DFT results

When HfGeSi2O8 (space group P3) is calculated with rSCAN (remark: doubtful: it includes the strain energy of another functional's geometry), the energy of formation is -2.84 eV/atom.
We ran vdW-DF2 on MoW<sub>2</sub>S<sub>5</sub>Te (space group P3m1) (remark: doubtful: it includes the strain energy of another functional's geometry) and found that its energy of formation is -0.60 eV/atom.
When Pt<sub>2</sub>Ni<sub>4</sub>Fe<sub>6</sub>Mn<sub>3</sub> (space group P-1) is calculated with DFT-PBEsol (remark: doubtful), the energy of formation is -0.01 eV/atom.
We ran MACE-MPA-0 (machine-learned potential) on RuPd3 (space group Pm-3m) and found that its energy of formation is 0.21 eV/atom.